HSE06 on r2SCAN geometries gives a Zn atom (with a share of the trapped electrons; neighbours O at 1.92 and 1.95 Å; nearest metal In at 2.53 Å; 2.09 Å from the defect) at an O vacancy (charge 0; the missing O was bonded to 2 In and 1 Zn; nearest metals In at 1.8 Å, Zn at 2.1 Å, In at 2.5 Å, Ga at 3.1 Å and Ga at 3.6 Å) in low-density a-InGaZnO4 (ρ = 5.24 g/cm³) (remark: such values missed their lab check; a learned potential made the glass) a ⁶⁷Zn quadrupole coupling C_Q (eQV_zz/h) of 48.3 MHz and an EFG asymmetry parameter η of 0.26.